When CaPdCuGa2 in I-4m2 is calculated with PET-MAD-S 1.6 (machine-learned potential), the bulk modulus is 81 GPa. We ran PET-MAD-S 1.6 (machine-learned potential) on La$_{8}$Sb$_{2}$SeS$_{5}$ in Fmmm, No. 69 and found that its bulk modulus is 67 GPa. When Ga$_{5}$P$_{4}$Sb in Cm, No. 8 is calculated with SevenNet-0 (machine-learned potential), the bulk modulus is 68 GPa. When YSc$_{2}$Pd$_{3}$ in P4/mmm, No. 123 is calculated with DFT (PBEsol), the bulk modulus is 114 GPa. When Rb6TeSF2 in Fm-3m is calculated with DFT-LDA, the bulk modulus is 27 GPa. When V$_{4}$W$_{4}$Sn in Imm2, No. 44 is calculated with PET-OMAD-S (machine-learned potential), the bulk modulus is 211 GPa. When Zr$_{3}$CoNi$_{2}$Al$_{3}$ in P-62m, No. 189 is calculated with DFT (PBEsol), the bulk modulus is 150 GPa. When Zr2Ta3Fe in R-3m is calculated with MACE-MPA-0 (machine-learned potential), the bulk modulus is 142 GPa. When FrHPo in Amm2 is calculated with DFT (PBEsol), the bulk modulus is 15 GPa. When Hf2TiCrC4 in C2/m is calculated with DFT (PBEsol), the bulk modulus is 252 GPa. We ran r2SCAN+D3(BJ) on BiSeCl in P2$_{1}$/m, No. 11 and found that its bulk modulus is 21 GPa. When MnNi$_{6}$Sb in P-6m2, No. 187 is calculated with DFT (PBEsol) (remark: not the ground state), the bulk modulus is 195 GPa.